First-principles data

Within DFT (PBEsol), MgCdY6Si4 in P4/mmm (on the lattice of MgCdY6Al4) is found to have a mean distance to the nearest neighbour of 3.076 Å and a mean distance from the Si site to its 8 nearest neighbours of 3.069 Å.
Within DFT (PBEsol), BiTaSe4 in Pnna is found to have a formation energy of -0.4 eV/atom.
Within r2SCAN+D3(BJ), VTeS in P2/m (spins antiparallel between neighbouring (001) planes) is found to have a density of 5.438 g/cm³ and a mean distance to the nearest neighbour of 2.469 Å.
La4Ir3Sn in Pmm2 (at a pressure of 3 GPa) was studied in SCAN+rVV10, where its density of states within about 0.2 eV of the Fermi level equals 0.581 states/eV per atom.